1. tetragonal LiBe₂BO₄(102) in I4̄2m: DFT (r2SCAN) surface energy 1.30 J/m2
2. W2Re6B in P-3m1, (01-14) surface: DFT (r2SCAN) surface energy 2.74 J/m2
3. rhombohedral BaTiO₃(101̄0) in R3m: DFT (r2SCAN) surface energy 1.00 J/m2
4. tetragonal Be₂TeSe(100) in P4̄m2: r²SCAN+rVV10 surface energy 0.60 J/m2
5. triclinic Cs₃(P₂O₂F₁₀)(PF₆) in P1̄, (010)-oriented surface: r²SCAN+rVV10 surface energy 0.22 J/m2
6. tetragonal PbTe₃(102) in P4/mmm: r²SCAN+rVV10 surface energy 0.30 J/m2
7. tetragonal Hg₂GeSe₄(100) in P4̄2m: r²SCAN+rVV10 surface energy 0.35 J/m2
8. CaCo2O4 in Pnma, (100) surface, no spin: r²SCAN+rVV10 surface energy 1.81 J/m2
9. K3Ba4Mn12Ga4As16 in P-3m1, (10-12) surface: DFT (r2SCAN) surface energy 0.86 J/m2
10. Co2B in I4/mcm, (321) surface: DFT (r2SCAN) surface energy 2.79 J/m2
11. monoclinic BaAl₄Se₇(101̄) in Pc: DFT (r2SCAN) surface energy 0.39 J/m2
12. orthorhombic Ti₃Ru₂OsP₃(122) in Amm2: r²SCAN+rVV10 surface energy 2.18 J/m2
13. Rb2HgZn2GeTe6 in C2/c, (20-5) surface: r²SCAN+rVV10 surface energy 0.31 J/m2
14. orthorhombic W₅Mo(001) in Cmmm: r²SCAN+rVV10 surface energy 3.83 J/m2
15. rhombohedral Au₃SbS₃(134̄1) in R3c: r²SCAN+rVV10 surface energy 0.57 J/m2
16. LaPd in Pm-3m, (211) surface: DFT (r2SCAN) surface energy 0.82 J/m2
17. tetragonal LaI₂(001) in I4/mmm: r²SCAN+rVV10 surface energy 0.14 J/m2
18. spinel CaY₂S₄(311): DFT (r2SCAN) surface energy 0.79 J/m2
19. wurtzite AlSb(101̄3): r²SCAN+rVV10 surface energy 0.81 J/m2
20. tetragonal Ag₂GaAlSe₄(110) in I4̄: r²SCAN+rVV10 surface energy 0.74 J/m2
21. trigonal NbMo₂Tc₃(011̄4) in P3̄m1: r²SCAN+rVV10 surface energy 3.23 J/m2
22. BaPb4O5 in P4/n, (001) surface: DFT (r2SCAN) surface energy 0.09 J/m2
23. monoclinic BeIn₄Se₇(102) in C2: DFT (r2SCAN) surface energy 0.43 J/m2
24. orthorhombic (NO)(BF₄) in Pnma, (101)-oriented surface: r²SCAN+rVV10 surface energy 0.26 J/m2